First-principles data

With PBEsol, we obtain for Ba2FeNbO6 (space group P4/mmm) (remark: not the ground state) a density of states N(E) averaged over approximately EF ± 0.2 eV of 0.244 states/eV per atom, a near-EF spin polarization of -42.33 % and a maximum local spin moment of 3.292 μ_B.

Calculations on La3Pb (space group Pm-3m) with PBEsol yield a density of states N(E) averaged over approximately EF ± 0.2 eV of 1.375 states/eV per atom, a shear modulus (VRH average) of 24.46 GPa, a VRH-averaged elastic modulus E of 62.41 GPa, an elastic stiffness c11 of 68.28 GPa, an elastic stiffness c12 of 35.39 GPa and an elastic stiffness c44 of 31.93 GPa.

With PBE, we obtain for NbAl2 (space group P6/mmm) a density of states N(E) averaged over approximately EF ± 0.2 eV of 0.585 states/eV per atom and a Fermi velocity averaged over the Fermi surface of 4.217 10⁵ m/s.

With r2SCAN, we obtain for Nb2CoCuSn2 (space group P3m1) a density of states N(E) averaged over approximately EF ± 0.2 eV of 0.703 states/eV per atom.

Calculations on SnGe (space group F-43m) (-3% equibiaxial strain in (001)) with PBEsol yield a density of states N(E) averaged over approximately EF ± 0.2 eV of 0.045 states/eV per atom, a total energy per atom referenced to zero strain of 15.32 meV atom⁻¹ and a mean in-plane stress (negative in compression) of -2.872 GPa.

With revPBE, we obtain for MgCu2-type HfMo2 (uniaxial [110] strain of +0.5%) a density of states N(E) averaged over approximately EF ± 0.2 eV of 0.528 states/eV per atom.

With PBEsol, we obtain for BaCuTiO4 (space group I4mm) (pressurized to 2 GPa) a density of states N(E) averaged over approximately EF ± 0.2 eV of 0.092 states/eV per atom.

With PBEsol, we obtain for ZrTiSi4 (space group F222) (+1.6% equibiaxial strain in (001)) a density of states N(E) averaged over approximately EF ± 0.2 eV of 0.370 states/eV per atom.

With r2SCAN, we obtain for ScVSn2 (space group Pmn21) (treated as non-magnetic) a density of states N(E) averaged over approximately EF ± 0.2 eV of 0.767 states/eV per atom.

Calculations on 2H-Ag with LDA yield a density of states N(E) averaged over approximately EF ± 0.2 eV of 0.285 states/eV per atom.

Calculations on IrV2RuO6 (space group R3) with PBEsol yield a density of states N(E) averaged over approximately EF ± 0.2 eV of 0.559 states/eV per atom, a near-EF spin polarization of 99.98 % and a maximum local spin moment of 1.191 μ_B.

Calculations on PdNiSi2 (space group P21/m) with rSCAN yield a density of states N(E) averaged over approximately EF ± 0.2 eV of 0.291 states/eV per atom.

Calculations on Sr2RuSnO6 (space group C2/m) with WC yield a density of states N(E) averaged over approximately EF ± 0.2 eV of 0.491 states/eV per atom, a near-EF spin polarization of -99.52 % and a maximum local spin moment of 1.374 μ_B.

With BLYP, we obtain for Ba2SnPbO6 (space group P4/mmm) (remark: doubtful) a density of states N(E) averaged over approximately EF ± 0.2 eV of 0.194 states/eV per atom.

Calculations on HfSnS4 (space group C2/m) (-2.4% uniaxial strain along [001]) with LDA yield a density of states N(E) averaged over approximately EF ± 0.2 eV of 0.092 states/eV per atom.

Calculations on Cd4SeS3 (space group P4/mmm) with LDA (VWN) (remark: doubtful) yield a density of states N(E) averaged over approximately EF ± 0.2 eV of 0.111 states/eV per atom.